Calculated properties

compound & space group & system & method & remark & result \\
\hline
Cd4Te3Se & Pmm2 & interstitial H & hybrid DFT (HSE06) & - & (+1/-1) transition level above the valence band 1.28 eV; (+1/-1) transition level below the conduction band 0.12 eV \\
SrVO2(SeO3)F & Pbca & F on O's site, site 8c at 0.05 0.02 0.37, in the growth that favours it most & r²SCAN with HSE06 band edges & - & formation energy for E$_{F}$ in the middle of the band gap 0.09 eV \\
Cu2ZnSiTe3S & Cm & F on Te's site, site 2a at 0.62 0 0.21, in the growth that favours it most & r²SCAN with HSE06 band edges & - & defect formation energy at the valence band maximum (q = +1) 1.01 eV; defect formation energy at the valence band maximum (q = 0) 2.09 eV; defect formation energy at the valence band maximum (q = -1) 3.20 eV \\
Sc$_{2}$TeSe$_{2}$ & Immm, no. 71 & Se$_{\mathrm{i}}$, optimal growth conditions for forming the defect & r²SCAN+rVV10 with HSE06 band edges & further charges may be stable & defect formation energy at the valence band maximum (q = 0) 1.26 eV; defect formation energy at the valence band maximum (q = -1) 2.42 eV; defect formation energy at the valence band maximum (q = -2) 3.66 eV \\
LaRu$_{2}$Al$_{2}$B & P4/mmm, no. 123 & V$_{\mathrm{La}}$[0], La-rich conditions & DFT (r2SCAN) & - & E$_{form}$ 4.19 eV \\
RhSbAs & P2$_{1}$/c, no. 14 & V$_{\mathrm{As}}$, optimal growth conditions for forming the defect & r²SCAN with HSE06 band edges & - & formation energy for E$_{F}$ in the middle of the band gap 1.95 eV \\
CdBeSe2 & Pna21 & Be vacancy & r²SCAN with HSE06 band edges & further charges may be stable & ZPL (e⁻ capture at q = -1) 1.57 eV; structural relaxation energy after a defect of charge -1 captures an electron 0.42 eV; average phonon energy ⟨ħω⟩ for electron trapping at a defect of charge -1 31 meV; lower bound on the Huang–Rhys factor S for electron capture in charge state -1 13.4; classical barrier height E$_{b}$ for radiationless electron capture at defect charge -1 0.80 eV; free-to-bound emission peak (radiative electron capture, initial q = -1) 1.15 eV \\
Sr$_{3}$GaN$_{3}$ & P6$_{3}$/m, no. 176 & V$_{\mathrm{Ga}}$[0], Ga-rich conditions & DFT (r2SCAN) & - & formation energy before geometry optimization 5.99 eV; ΔM$_{net}$ 2.9 μ_B \\
AgMg$_{2}$InS$_{4}$ & I$\bar{4}$2m, no. 121 & V$_{\mathrm{S}}$[0], S-rich conditions & DFT (r2SCAN) & - & formation energy before geometry optimization 3.96 eV; ΔM$_{net}$ 0.0 μ_B \\
CaGe$_{4}$O$_{9}$ & C2, no. 5 & V$_{\mathrm{O}}$[0], O-rich growth conditions, 4c site at fractional coordinates (0.2, 0.42, 0.49) & DFT (r2SCAN) & - & formation energy before geometry optimization 4.70 eV; ΔM$_{net}$ 0.0 μ_B \\
LiPu$_{3}$Br$_{8}$ & R$\bar{3}$m, no. 166 & - & r²SCAN+rVV10 & - & volume 32.4 Å³ per atom \\
wurtzite GaN & P63mc & Al on Ga's site next to interstitial H & hybrid DFT (HSE06) & - & total magnetic moment in charge state +1 0 μ_B; total magnetic moment in charge state -1 0 μ_B \\
ScAlTeO$_{6}$ & P$\bar{3}$1c, no. 163 & (0001) surface, terminated by a half-occupied layer of Sc over 3 O, from the bulk band edges & DFT (r2SCAN) & - & ionization potential (IP) 8.92 eV \\
monoclinic HfO2 & P21/c & C on O's site next to Y on Hf's site & PBE0 & C_O–Y_Hf(+5) has rearranged away from the named sites; C_O–Y_Hf(+5) may not be converged & (+5/+3) transition level above the valence band 2.68 eV \\
Ag$_{3}$TaTe$_{2}$Se$_{2}$ & Cmm2, no. 35 & (001) surface, terminated by a half-occupied layer of Ag over 2 Se, from the bulk band edges & hybrid DFT (HSE06) & - & EA 2.48 eV \\
LaTa$_{3}$O$_{9}$ & Pnma, no. 62 & (100) surface, terminated by Ta$_{2}$O$_{3}$ over O, from the bulk band edges & DFT (r2SCAN) & - & ionization potential (IP) 6.06 eV \\